Compound & Symmetry & Case & Functional & Remark & Theoretical band gap [eV] \\
\hline
orthorhombic MnFeCo$_{2}$Ni intermetallic & Fmm2 & -1.2% biaxial strain parallel to (001) & r²SCAN & - & 0.00 \\
orthorhombic Ag1 In1 S1 Te1 & I2$_{1}$2$_{1}$2$_{1}$ & ε = +2% along [100], all other strain components zero & HSE06@PBE & - & 1.03 \\
tetragonal B1 Ca1 N1 Pd1 & P4/nmm & +2% biaxial strain parallel to (110) & rMS-RPBEl & - & 0.00 \\
tetragonal lithium cadmium indium selenide (LiCd$_{2}$InSe$_{4}$) & I$\bar{4}$2m & -1.5% biaxial strain parallel to (001) & PBE0 & - & 2.67 \\
hexagonal lithium silver carbide (LiAgC$_{2}$) & P$\bar{6}$m2 & +3% equibiaxial strain in (0001), other strain components zero & HSE & - & 2.68 \\
orthorhombic Al1 Ge1 O5 Y1 & Pbam & +4.5% biaxial strain parallel to (010) & B1WC & - & 5.23 \\
trigonal Ge1 Sc4 Se7 & P$\bar{3}$m1 & under uniaxial strain of +0.75% in the [11$\bar{2}$0] direction & HSE & - & 1.65 \\
tetragonal VCuSn$_{2}$ intermetallic & P4/mmm & - & N12 & not the ground state; doubtful & 0.00 \\
orthorhombic Ti$_{6}$CrCo$_{5}$ intermetallic & Cmmm & - & MS1 & - & 0.00 \\
tetragonal tantalum cobalt silicide (Ta$_{5}$CoSi$_{2}$) & P$\bar{4}$m2 & - & LAK & - & 0.00 \\
tetragonal Ag1 Br5 Cl1 Cs2 Pb1 & I4mm & - & GGA-PBEsol & - & 0.00 \\
C4H6I2N2Zn & Cmcm & at 8 GPa & r2SCAN+D3(BJ) & - & 3.21 \\